Computed values

With DFT (LDA), we obtain for an α-In2Se3-type monolayer of AlGaSSe2 (Se-Al-S-Ga-Se from the bottom) (the polar form is the one with its fourfold metal below, in a form with sixfold metals and the middle anion centred (AbCaB), on the polar form's lattice) (remark: not checked against measurements) an energy relative to the polar phase of 202.08 meV per 5-atom cell.
With DFT-r2SCAN, we obtain for an α-In2Se3-type monolayer of In2SeTe2 (Se-In-Te-In-Te from the bottom) (polarization-flipped form, relaxed in-plane lattice, relative to polar (tetrahedral site at bottom)) (remark: not checked against measurements; rough, as the gap is nearly or fully closed) an energy relative to the polar phase of 10.60 meV per 5-atom cell.
With DFT-PBEsol, we obtain for an α-In2Se3-type monolayer of AlGaSe2Te (Se-Al-Te-Ga-Se from the bottom) (the polar form is the one with its fourfold metal below, in the reversed form with its fourfold metal above, on the polar form's lattice) (remark: not checked against measurements; the gap closes away from the polar form, so it's sensitive to the k-mesh; the polar form is unstable) an energy relative to the polar phase of -377.70 meV per 5-atom cell.
With DFT (LDA), we obtain for a single quintuple layer of AlGaSe3 in the α-In2Se3 type with Se-Al-Se-Ga-Se atomic sheets from the bottom (polarization-flipped form, relaxed in-plane lattice, relative to polar (tetrahedral site at bottom)) (remark: not checked against measurements) an energy relative to the polar phase of -396.10 meV per 5-atom cell.
Calculations on Ga2S2Se monolayer, α-In2Se3 structure, sulfur-gallium-selenium-gallium-sulfur from the bottom (in a form that is polar, but stacked as AbBaC, on the polar form's lattice) with DFT-r2SCAN (remark: not checked against measurements) yield an energy relative to the polar phase of -0.03 meV per 5-atom cell.
With DFT-PBEsol, we obtain for an α-In2Se3-type monolayer of AlInSe3 (Se-Al-Se-In-Se from the bottom) (the polar form is the one with its fourfold metal below, in a form with sixfold metals and the middle anion centred (AbCaB), on its own relaxed lattice) (remark: not checked against measurements) an energy relative to the polar phase of 62.13 meV per 5-atom cell.
With DFT-r2SCAN, we obtain for In2SSe2 monolayer, α-In2Se3 structure, selenium-indium-sulfur-indium-selenium from the bottom (in a form with sixfold metals and the middle anion off-centre, on its own relaxed lattice) (remark: not checked against measurements) an energy relative to the polar phase of 71.66 meV per 5-atom cell.
Calculations on an α-In2Se3-type monolayer of Al2SSe2 (S-Al-Se-Al-Se from the bottom) (AbBaC-stacked and polar, strained to the lattice of the polar form, which has its tetrahedral metal below) with DFT (LDA) (remark: not checked against measurements) yield an energy relative to the polar phase of -3.73 meV per 5-atom cell.
Calculations on an α-In2Se3-type monolayer of Ga2SeTe2 (Se-Ga-Te-Ga-Te from the bottom) (the polar form is the one with its fourfold metal below, in a form with one fourfold metal, as in the polar form, but sheared, on the polar form's lattice) with DFT (LDA) (remark: not checked against measurements; rough, as the gap is nearly or fully closed; the gap closes away from the polar form, so it's sensitive to the k-mesh) yield an energy relative to the polar phase of 6.34 meV per 5-atom cell.
With DFT-PBEsol, we obtain for a GaInSeTe2 monolayer of the α-In2Se3 structure type, stacked Te-Ga-Se-In-Te upward from the bottom (polarization-flipped form, relaxed in-plane lattice, relative to polar (tetrahedral site at bottom)) (remark: not checked against measurements; the gap closes away from the polar form, so it's sensitive to the k-mesh) an energy relative to the polar phase of 432.64 meV per 5-atom cell.
With DFT-r2SCAN, we obtain for an α-In2Se3-type monolayer of In2Se2Te (Se-In-Se-In-Te from the bottom) (polarization-flipped form, relaxed in-plane lattice, relative to polar (tetrahedral site at bottom)) (remark: not checked against measurements) an energy relative to the polar phase of -4.25 meV per 5-atom cell.